Crystal	Case	Functional	Remark	Si–S distance (attacked atom to the molecule's S) [Å]
hydrogenated amorphous silicon carbide (SiC:H) with 42% H (modelled as Si40C44H60)	reaction Si-CH3 + H2S → Si-SH + CH4 of one molecule with one Si-CH3 bond, at one 1.87 Å bond picked for a low transition state, with the attacked Si bonded to 1 H and 3 C, and the leaving C to 3 H and 1 Si at angles of 107°, 112° and 114° to the bond, in the product	r2SCAN+rVV10	the glass is a bond-switching model	2.17